Computed values

crystal; system; theory; remark; activation barrier from the adsorbed reactant [eV]
reaction CoCp(CO)2* → CoCp(CO)* + CO* on Si-terminated CoSi2(111) precovered with 8.1 H per nm²; 1.49 nm² cell; RPBE//rev-vdW-DF2; "the layer has a lower arrangement that the search missed; the reactant is unbound in this method, so this means little"; 0.86